At the HSE06 level, a C vacancy near the interface of nitrided SiO2 on the polar faces of 4H-SiC (3.2 Å into the 4H-SiC from interface 2, the C face, (000-1), of 4H-SiC against nitrided SiO2, at a site bonded to 4 Si) (remark: one site in one model; includes a wider rearrangement of the stack; involves a charge that breaks a bond of the interface's own; this method missed its lab check) shows an E(-1/-2) − EV in terms of the 4H-SiC valence band edge of 3.11 eV, an E_CBM − ε(-1/-2) in 4H-SiC of 0.03 eV, an ε(-1/-2) − E_VBM, a-SiO₂ of 5.41 eV and a depth of the (-1/-2) defect level below the conduction band edge of amorphous SiO₂ of 2.06 eV.